First-principles data

Formula & Space group & Theory & Result \\
\hline
YScZrO5 & P-1 & r²SCAN & cohesive energy 7.28 eV atom⁻¹ \\
InSn3Sb & C2/m & r²SCAN+rVV10 & cohesive energy 3.19 eV atom⁻¹ \\
InGe2 & P-3m1 & r²SCAN & cohesive energy 3.37 eV atom⁻¹; DOS(E_F) 0.17 per eV per atom \\